Crystal  System  Method  Remark  Electron affinity [eV]
AlNbAs$_{2}$Br$_{2}$  2D slab, biaxial strain ε$_{∥}$ = +1.6%  GGA-PBEsol  doubtful  5.05
HfTeSe  2D slab  RPBE  -  4.61
ordered MoS$_{0.5}$Se$_{1.5}$  2D slab, +3.2% uniaxial strain along the shortest lattice vector  r²SCAN  doubtful  3.95
ordered SnS$_{0.5}$Se$_{0.5}$  2D slab, at the lattice parameters of Ge$_{2}$SSe  GGA-PBE  -  3.35
VReS4  freestanding sheet, keeping the MoReS4 lattice  PW91  -  4.74
ordered InTe$_{0.5}$Se$_{0.5}$  2D slab  PBE+D3(BJ)  doubtful  4.13
Bi2InSbTe6  sheet, +1.5% biaxial strain in its plane  HSE03  doubtful  4.86
ordered Hf$_{0.8}$Zr$_{0.2}$Se$_{2}$  2D slab, biaxial strain ε$_{∥}$ = +1.2%  r²SCAN  -  4.97
ZrSSe  2D slab  HSE  doubtful  4.89
ordered WSe$_{1.5}$Te$_{0.5}$  2D slab, uniaxial strain of +2.25% in the sheet plane, transverse to the shortest primitive vector  PBE0@PBE  doubtful  3.34
W$_{2}$MoTe$_{6}$  2D slab  GGA-PBE  -  3.56
BiSbS3  sheet, on the lattice of BiSbSe3  GGA-PBEsol  doubtful  5.76
TlGaSSe  2D slab  GGA-PBEsol  doubtful  5.26
ordered SnS$_{0.5}$Se$_{1.5}$  2D slab  r²SCAN  -  5.22
InTe  2D slab, at the lattice parameters of InSe  GGA-PBEsol  -  3.74
SnS2  sheet  r²SCAN  -  5.25
WMo$_{2}$S$_{6}$  2D slab  LDA  -  4.45
As  2D slab, ε$_{yy}$ = +3%, other strain components zero, y in-plane and ⊥ shortest lattice vector  revTPSS  -  3.73
IrMoSe4  sheet  GGA-PBEsol  -  4.40
ZrSnS$_{2}$Se$_{2}$  2D slab, biaxial strain ε$_{∥}$ = -1.5%  HSE  doubtful  6.00
ordered In$_{0.5}$Ga$_{0.5}$S  2D slab  HSE  doubtful  4.00
ordered GeTe$_{0.75}$S$_{0.25}$  2D slab, biaxial strain ε$_{∥}$ = +0.8%  MS2  -  3.51
ordered Hf$_{0.5}$Ti$_{0.5}$S$_{2}$  2D slab, biaxial strain ε$_{∥}$ = +2%  GGA-PBE  -  5.65
Mo2S3Se  sheet, -0.5% biaxial strain in its plane  revPBE  doubtful  3.58